formula; space group; system; method; result
Ga₃ZrO₆; C2/m; -; DFT (r2SCAN); "D_calc 4.75 g cm⁻³; E_compound − E_competing phases 143 meV/atom; energy of cohesion 5.50 eV/atom"
LaFeN2; P3121; -; DFT (r2SCAN); "D_calc 6.26 g cm⁻³; energy of cohesion 5.56 eV/atom"
Sc2B3N5; P21; -; DFT (r2SCAN); theoretical direct band gap 0.40 eV
TaFeAl₂; P3m1; -; DFT (r2SCAN); magnetization M 0.51 μ_B/atom
FePd₂; Fddd; -; DFT (r2SCAN); "D_calc 10.34 g cm⁻³; E_compound − E_competing phases 53 meV/atom; energy of cohesion 4.40 eV/atom; electronic density of states at the Fermi level N(EF) 0.38 per eV per atom"
NaBaHgSb; P4/nmm; (101) slab; DFT (r2SCAN); ionization potential 3.15 eV
GaNb₃N₆; R3; -; DFT (r2SCAN); "D_calc 6.31 g cm⁻³; E_compound − E_competing phases 192 meV/atom; energy of cohesion 5.88 eV/atom"
NiSb₃O₆; P4₂; -; r²SCAN+U+rVV10; formation energy from the elements -1.40 eV/atom